DFT results

Within r2SCAN+rVV10, BaAgTeBr (space group P4/nmm) is found to have an average electron effective mass of 0.33 m_0.